Q: What does PBE give for MoOS (space group P4/nmm)?
A: The calculated density is 5.151 g/cm3, the mean NN distance is 2.262 Å, the lattice constant a is 3.243 Å, the c-axis length is 8.828 Å and the avg. NN distance at the Mo site (4 neighbors) is 2.091 Å.

Q: What does PBEsol give for MnRhNiSi (space group F-43m)?
A: The calculated density is 8.368 g/cm3, the mean NN distance is 2.507 Å, the lattice constant a is 5.791 Å and the avg. NN distance at the Si site (8 neighbors) is 2.507 Å.

Task: estimate the LDA result for Na2TaNbO6 (space group P4/mmm).
Answer: calculated density 5.754 g/cm3, mean NN distance 2.117 Å, lattice constant a 3.915 Å, c-axis length 7.830 Å and avg. NN distance at the Na site (12 neighbors) 2.768 Å

Task: estimate the r²SCAN result for BaPbPBr (space group Pmm2).
Answer: calculated density 4.229 g/cm3, mean NN distance 2.915 Å, lattice constant a 4.264 Å, cell length b 5.275 Å, c-axis length 7.949 Å and avg. NN distance at the Br site (4 neighbors) 3.323 Å

Q: What does PBEsol give for CuAu-ordered InGaP2 (space group P-4m2)?
A: The calculated density is 4.521 g/cm3, the mean NN distance is 2.417 Å, the lattice constant a is 3.989 Å, the c-axis length is 5.690 Å and the avg. NN distance at the P site (4 neighbors) is 2.452 Å.

Q: What does rev-vdW-DF2 give for MgCdSn2Se4 (space group P2/m)?
A: The calculated density is 5.771 g/cm3, the mean NN distance is 2.859 Å, the lattice constant a is 7.136 Å, the cell length b is 4.129 Å, the c-axis length is 7.154 Å and the β angle of the conventional unit cell is 109.6 degrees.

Experimentally, WO3 (P21/c) has a density of 7.16 g/cm³.
Q: What does PBE give for WO3 (space group P-42_1m)?
A: The calculated density is 6.708 g/cm3, the mean NN distance is 1.810 Å, the lattice constant a is 7.648 Å, the c-axis length is 3.925 Å and the min. NN distance for W is 1.787 Å.

Task: estimate the r²SCAN result for HfNbRe2 (space group C2/m).
Answer: calculated density 16.08 g/cm3, mean NN distance 2.743 Å, lattice constant a 5.623 Å, cell length b 8.900 Å, c-axis length 2.844 Å and β angle of the conventional unit cell 110.9 degrees

As measured, WSi2 (I4/mmm) has a density of 9.86 g/cm³.
Task: estimate the PBEsol result for WSi2 (space group P4/mmm).
Answer: calculated density 8.464 g/cm3, mean NN distance 2.415 Å, lattice constant a 2.992 Å, c-axis length 5.261 Å and avg. NN distance at the W site (8 neighbors) 2.571 Å

Q: What does PBEsol give for NaAgO (space group P4/nmm)?
A: The calculated density is 5.612 g/cm3 and the mean NN distance is 2.392 Å.

Measurements on SiC (P63mc) find a density of 3.21 g/cm³ (4H) and a = 3.073, c = 10.053 Å (4H, 300 K, X-ray diffraction).
Task: estimate the PBE result for 4H-SiC (space group P63mc) (started as P63mc).
Answer: calculated density 3.175 g/cm3, mean NN distance 1.894 Å, lattice constant a 3.093 Å, c-axis length 10.12 Å and min. NN distance for Si 1.892 Å

Q: What does PBE give for LiPdIn2 (space group Fm-3m)?
A: The calculated density is 7.800 g/cm3, the mean NN distance is 2.873 Å, the lattice constant a is 6.635 Å and the avg. NN distance at the Pd site (8 neighbors) is 2.873 Å.

Task: estimate the PBE result for K2Ge2Si2O7 (space group P-3m1).
Answer: calculated density 3.209 g/cm3, mean NN distance 1.883 Å, lattice constant a 5.459 Å, c-axis length 7.853 Å and avg. NN distance at the Ge site (3 neighbors) 1.941 Å

Task: estimate the r²SCAN result for ZrHf2TaSi8 (space group C222).
Answer: calculated density 7.535 g/cm3, mean NN distance 2.606 Å, lattice constant a 4.999 Å, cell length b 8.797 Å, c-axis length 8.557 Å and avg. NN distance at the Hf site (14 neighbors) 2.935 Å

Q: What does PBE give for TaVN2 (space group P4/mmm) (remark: not the ground state)?
A: The calculated density is 10.81 g/cm3, the mean NN distance is 2.144 Å, the lattice constant a is 3.052 Å, the c-axis length is 4.287 Å and the avg. NN distance at the Ta site (6 neighbors) is 2.153 Å.

Task: estimate the PBEsol result for ScNbGa4 (space group F222).
Answer: calculated density 6.817 g/cm3, lattice constant a 5.337 Å, cell length b 8.121 Å, c-axis length 9.369 Å and avg. NN distance at the Ga site (14 neighbors) 2.998 Å